Within r2SCAN, the (O_P + Be_In) complex in InP (defect charge of 0) (remark: such values missed their lab check, which had only other elements; one k-point can split like atoms by about 0.3 eV) is found to have an initial-state P 2p core-level shift (CLS) in binding energy vs. pristine bulk, mean over 3 atoms 3.0 Å from the defect centre of -0.15 eV, an initial-state In 3d core-level shift (CLS) in binding energy vs. pristine bulk, mean over 3 atoms 3.1 Å from the defect centre of 0.37 eV, an initial-state P 2p core-level shift (CLS) in binding energy vs. pristine bulk, mean over 2 atoms 4.2 Å from the defect centre of 0.05 eV, an initial-state In 3d core-level shift (CLS) in binding energy vs. pristine bulk, mean over 3 atoms 5.2 Å from the defect centre of -0.03 eV, an initial-state P 2p core-level shift (CLS) in binding energy vs. pristine bulk, mean over 3 atoms 5.3 Å from the defect centre of -0.02 eV and an initial-state P 2p core-level shift (CLS) in binding energy vs. pristine bulk, mean over 2 atoms 6.0 Å from the defect centre of -0.08 eV.